Calculated properties

- gaseous WSF4⁻, doublet, anion of: tetrafluorosulfidotungsten: ωB97X-D3(BJ) vibrational zero-point energy 0.271 eV, lowest harmonic vibrational wavenumber 91 cm⁻¹, highest harmonic vibrational frequency 638 cm⁻¹
- isolated neutral Be–Ba diatomic system, lowest state found, referenced to the free atoms: scalar-relativistic MP2 (remark: not checked against measurements) E$_{int}$ at R = 0.125 Å 10150.4 eV, E$_{int}$ at R = 0.15 Å 7412.6 eV, E$_{int}$ at R = 0.2 Å 4338.4 eV, E$_{int}$ at R = 0.25 Å 2712.6 eV, E$_{int}$ at R = 0.3 Å 1794.1 eV, E$_{int}$ at R = 0.35 Å 1251.7 eV
- amorphous Ga2O3, O atom (bonded to 3 Ga; 2.41 Å from the defect) at an O vacancy holding two H (charge +2; as one H on metal and a hydroxyl; the missing O was bonded to 3 Ga; nearest metals Ga at 1.8 Å, Ga at 1.8 Å, Ga at 2.6 Å, Ga at 3.1 Å and Ga at 3.5 Å): HSE06 on r²SCAN geometries (remark: such values missed their lab check; a learned potential made the glass) nuclear quadrupole coupling constant C_Q of ¹⁷O 5.78 MHz
- A15 Mo3Si (Pm-3n), r2SCAN structure: HSE average carrier speed at the Fermi level 7.61 ×10⁵ m/s